Calculated properties

Formula & Symmetry & System & Functional & Remark & Result \\
\hline
InGa2Al2As5 & Cm & neutral Al-site vacancy (V_Al) (site 1 of 2), 30 atoms/cell & LAK & doubtful: the moment doesn't fit the electron count, so bands are partly filled on this k-mesh & total magnetization of the cell 1.667 Bohr magnetons; largest local spin magnetic moment μ_spin 0.229 Bohr magnetons \\
TiSiC2 & P3m1 & In atom occupying a Ti lattice site (In_Ti) (site 2 of 3), on 1 of 9 sublattice sites & PBE & doubtful & total magnetization of the cell 0.002 Bohr magnetons; largest local spin magnetic moment μ_spin 0.000 Bohr magnetons \\
spinel nickel germanate & - & Sb atom occupying a Ge lattice site (Sb_Ge), on 1 of 4 sublattice sites & BLYP & - & total magnetization of the cell 15.06 Bohr magnetons; largest local spin magnetic moment μ_spin 1.515 Bohr magnetons \\
HfZrSe4 & P-3m1 & neutral Se-site vacancy (V_Se) (next to 3 Hf), 24 atoms/cell & PBE+D3(BJ) & doubtful: the moment doesn't fit the electron count, so bands are partly filled on this k-mesh & total magnetization of the cell 1.149 Bohr magnetons; largest local spin magnetic moment μ_spin 0.166 Bohr magnetons \\
HfZrS4 & P-3m1 & As substituting for S (next to 3 Hf), under +1.5% of biaxial strain in the (0001) plane, 1 in 16 & PBE & doubtful & total magnetization of the cell 0.302 Bohr magnetons; largest local spin magnetic moment μ_spin 0.162 Bohr magnetons \\
CsHgF3 & P4/mmm & neutral H interstitial, under +2% of biaxial strain in the (001) plane, 30-atom cell & PBEsol & - & total magnetization of the cell 1 Bohr magnetons; largest local spin magnetic moment μ_spin 0.340 Bohr magnetons \\
K2PtCl4 & P4/mmm & neutral Cl vacancy, 28-atom cell & r²SCAN+D3(BJ)-ATM & - & total magnetization of the cell 1 Bohr magnetons; largest local spin magnetic moment μ_spin 0.469 Bohr magnetons \\
WSeTe & - & neutral W-on-Se antisite (W_Se) in a sheet, 36 atoms/cell & PBEsol & doubtful: the moment doesn't fit the electron count, so bands are partly filled on this k-mesh & total magnetization of the cell 0.999 Bohr magnetons; largest local spin magnetic moment μ_spin 0.261 Bohr magnetons \\
MgZnO2 & Pm & neutral Zn-site vacancy (V_Zn) (site 2 of 3), 24 atoms/cell & PBEsol & - & total magnetization of the cell 2 Bohr magnetons; largest local spin magnetic moment μ_spin 0.369 Bohr magnetons \\
Al6PAs3Sb2 & Pmm2 & neutral As-site vacancy (V_As) (site 2 of 3), 24 atoms/cell & PBEsol & doubtful & total magnetization of the cell 0.333 Bohr magnetons; largest local spin magnetic moment μ_spin 0.061 Bohr magnetons \\
WMo3S4Te4 & P3m1 & Fe substituting for Mo (site 1 of 3), 1 in 9 & r²SCAN+rVV10 & doubtful: the moment doesn't fit the electron count, so bands are partly filled on this k-mesh & total magnetization of the cell 2.159 Bohr magnetons; largest local spin magnetic moment μ_spin 3.018 Bohr magnetons \\
wurtzite H4NF & - & neutral F-site vacancy (V_F), 36 atoms/cell & LDA & doubtful: the moment doesn't fit the electron count, so bands are partly filled on this k-mesh & total magnetization of the cell 0.625 Bohr magnetons; largest local spin magnetic moment μ_spin 0.012 Bohr magnetons \\
InGa3O6 & Cm & N substituting for O (site 1 of 6), 16.7% N & mBJ & - & total magnetization of the cell 1 Bohr magnetons; largest local spin magnetic moment μ_spin 0.621 Bohr magnetons \\
WMo3S8 & Pmm2 & neutral Mo-site vacancy (V_Mo) (site 2 of 3), 24 atoms/cell & PBE+D3(BJ) & doubtful: the moment doesn't fit the electron count, so bands are partly filled on this k-mesh & total magnetization of the cell 1.811 Bohr magnetons; largest local spin magnetic moment μ_spin 0.245 Bohr magnetons \\
ScBi2FeO6 & R3 & neutral native O interstitial (O_i), 30 atoms/cell & PBEsol & not the ground state & total magnetization of the cell 11 Bohr magnetons; largest local spin magnetic moment μ_spin 3.666 Bohr magnetons \\
WMoSe2Te2 & P3m1 & Bi atom occupying a Se lattice site (Bi_Se) (site 1 of 4), on 1 of 16 sublattice sites & optB86b-vdW & doubtful: the moment doesn't fit the electron count, so bands are partly filled on this k-mesh & total magnetization of the cell 0.674 Bohr magnetons; largest local spin magnetic moment μ_spin 0.150 Bohr magnetons \\
Sr2ZrTiO6 & I4/m & neutral Sr-site vacancy (V_Sr), 40 atoms/cell & PBE+U & doubtful: the moment doesn't fit the electron count, so bands are partly filled on this k-mesh & total magnetization of the cell 0.504 Bohr magnetons; largest local spin magnetic moment μ_spin 0.038 Bohr magnetons \\
GeSi2N4 & Imma & C atom occupying a N lattice site (C_N) (next to 1 Ge and 3 Si), on 1 of 16 sublattice sites & PBE & doubtful & total magnetization of the cell 0.458 Bohr magnetons; largest local spin magnetic moment μ_spin 0.122 Bohr magnetons \\
delafossite copper aluminum oxide & R-3m & Cd atom occupying an Al lattice site (Cd_Al), on 1 of 7 sublattice sites & r2SCAN & - & total magnetization of the cell 1 Bohr magnetons; largest local spin magnetic moment μ_spin 0.136 Bohr magnetons \\
Ga4Al2As5Sb & P3m1 & neutral native As interstitial (As_i), 36 atoms/cell & PBEsol+D3(BJ) & doubtful & total magnetization of the cell 0.124 Bohr magnetons; largest local spin magnetic moment μ_spin 0.024 Bohr magnetons \\
La3CuGeSe7 & P63 & Sb atom occupying a Se lattice site (Sb_Se) (site 1 of 3), on 1 of 14 sublattice sites & PBEsol & - & total magnetization of the cell 0.999 Bohr magnetons; largest local spin magnetic moment μ_spin 0.208 Bohr magnetons \\
K2TiF6 & P-3m1 & Ca substituting for K, 1 in 6 & PBE & - & total magnetization of the cell 1 Bohr magnetons; largest local spin magnetic moment μ_spin 0.241 Bohr magnetons \\
tetragonal tungsten trioxide & P4/nmm & neutral O-site vacancy (V_O) (next to 1 W), 32 atoms/cell & RPBE & doubtful & total magnetization of the cell 0.430 Bohr magnetons; largest local spin magnetic moment μ_spin 0.130 Bohr magnetons \\
MnNiTi2O6 & R3 & neutral Ti-site vacancy (V_Ti) (3-fold site), 40 atoms/cell & PBE & - & total magnetization of the cell 8 Bohr magnetons \\
In3Ga2AlN6 & Cm & Cd atom occupying an In lattice site (Cd_In) (site 1 of 3), on 1 of 9 sublattice sites & PBEsol & doubtful: the moment doesn't fit the electron count, so bands are partly filled on this k-mesh & total magnetization of the cell 0.719 Bohr magnetons; largest local spin magnetic moment μ_spin 0.109 Bohr magnetons \\
InAlSb2 & P3m1 & neutral Al-on-Sb antisite (Al_Sb) (next to 1 Al and 3 In), 36 atoms/cell & r2SCAN & doubtful & total magnetization of the cell 0.248 Bohr magnetons; largest local spin magnetic moment μ_spin 0.016 Bohr magnetons \\
Hf3ZrO8 & P-42m & neutral Hf vacancy (site 2 of 2), 24-atom cell & r2SCAN & - & total magnetization of the cell 4 Bohr magnetons; largest local spin magnetic moment μ_spin 0.674 Bohr magnetons \\
LiBaGaF6 & P312 & neutral F-site vacancy (V_F), 27 atoms/cell & PBE & - & total magnetization of the cell 1 Bohr magnetons \\
In3GaSe4 & P3m1 & Pb atom occupying an In lattice site (Pb_In) (site 1 of 3), Pb doping level: 8.33% & PBE+D3(BJ) & doubtful: the moment doesn't fit the electron count, so bands are partly filled on this k-mesh & total magnetization of the cell 0.620 Bohr magnetons; largest local spin magnetic moment μ_spin 0.094 Bohr magnetons \\
In6SbAs2P3 & P31m & Pb atom occupying an In lattice site (Pb_In) (next to 1 As and 3 P), Pb doping level: 5.56% & PBE & doubtful & total magnetization of the cell 0.500 Bohr magnetons; largest local spin magnetic moment μ_spin 0.056 Bohr magnetons \\
orthorhombic barium titanate & - & Cl atom occupying an O lattice site (Cl_O) (next to 2 Ti), Cl doping level: 5.56% & PBE & - & total magnetization of the cell 1 Bohr magnetons; largest local spin magnetic moment μ_spin 0.239 Bohr magnetons \\
Hf3S5Se & P3m1 & neutral S-site vacancy (V_S) (site 2 of 5), 36 atoms/cell & PBE+D3(BJ) & doubtful: the moment doesn't fit the electron count, so bands are partly filled on this k-mesh & total magnetization of the cell 1.708 Bohr magnetons; largest local spin magnetic moment μ_spin 0.237 Bohr magnetons \\